| Crystal | Symmetry | Case | Functional | Remark | Result |
|---|---|---|---|---|---|
| CoRuNi4Cu6 | Cm, no. 8 | - | r2SCAN | doubtful | net magnetic moment μ 0.39 Bohr magnetons per atom |
| Mg3Cd2ZnTe6 | P-4m2 | neutral Zn-on-Mg antisite (site 2 of 2), 48-atom cell, from the pure elements | PBEsol+D3 | doubtful: it includes the strain energy of another functional's geometry | defect formation energy 1.34 eV |
| YPtPdIn | P63mc, no. 186 | neutral vacant Pd site, calculated in a cell of 32 atoms | optB88-vdW | - | N(E) within ~0.4 eV of E_F 0.549 states/eV per atom |
| Sc3InBi2O4 | Amm2, no. 38 | - | MACE-MPA-0 (machine-learned potential) | - | E_form -2.19 eV/atom |
| chalcopyrite ZnSnAs2 | - | Se dopant on a Zn site, 1 in every 10 substituted | r2SCAN | - | unit cell dimension a 5.889 Å; c-axis lattice parameter 11.86 Å; average bond length at the dopant site (4 nearest neighbors) 2.765 Å; atomic volume change ΔΩ/Ω_0 1.716 % |
| FeCo3Ge | Cmcm | (001) surface, 5.9 Å film | optB88-vdW | - | net magnetic moment μ 1.38 Bohr magnetons per atom |
| okayamalite (Ca2B2SiO7) | - | Cl dopant on an O site (next to 2 B), 1 in every 28 substituted | HSE06 | - | calculated largest E_g near the Fermi energy 6.819 eV; calculated E_gap (HOMO-LUMO) 0.000 eV |
| La3Y3ScSe8 | R-3m, no. 166 | neutral Y-on-La antisite, relative to the pure elements, supercell of 30 atoms | PBEsol | - | defect formation energy 0.34 eV |
| HfPd2In | P4/mmm | - | r2SCAN | - | unit cell dimension a 3.367 Å; c-axis lattice parameter 6.390 Å; D_calc 11.60 g/cm³; mean distance to the closest neighbouring atom 2.831 Å; shortest interatomic distance 2.792 Å |
| MnCo4In | F-43m, no. 216 | neutral vacant In site, calculated in a cell of 24 atoms | rMS-RPBEl | - | N(E) within ~0.4 eV of E_F 0.919 states/eV per atom; spin polarization near E_F -58.83 %; largest single-site spin moment (m_max) 3.787 μ_B |
| ScPd2Cu | P4/mmm, no. 123 | Zn dopant on a Pd site, 1 in every 16 substituted | SevenNet-l3i5 (machine-learned potential) | - | energy of substitution 1.13 eV |
| Pd9Au2Ag | P4/mmm | neutral Au vacancy, 24-atom cell | r²SCAN-L | - | N(E) within ~0.4 eV of E_F 1.166 states/eV per atom |
| ScPdP (001) | Pnma, no. 62 | 7.4 Å thin film | PBEsol | - | electron work function 3.26 eV |
| Sc2TiSnN | P4/mmm, no. 123 | La dopant on a Sc site, 1 in every 12 substituted | PET-OMat-S (machine-learned potential) | - | energy of substitution 1.27 eV |
| Nb4InC2P | P-6m2 | (11-20) surface, 8.0 Å film | HSE06 | - | calculated energy band gap 0.00 eV |
| SrCa4S5 | C2/m | (100) surface, 11.6 Å film | r²SCAN+D3(BJ) | - | specific surface energy 1.50 J m-2 |